Computed values

1. orthorhombic Sb2SeS2 [Pnma], light: 638, lifetime: 1, gap: HSE06, bands: semilocal, shift: 0.35: AMSET (on r2SCAN's bands) (remark: with an input set by hand) electron mobility μ_n in the solar cell 31.6 cm²/(V s), hole drift mobility in the PV cell 27.1 cm²/(V s)
2. tetragonal CuMg2InTe4 [I-42m], light: 638, lifetime: 1, gap: HSE06, bands: semilocal: AMSET (on r2SCAN's bands) electron mobility μ_n in the solar cell 412.7 cm²/(V s), hole drift mobility in the PV cell 49.7 cm²/(V s)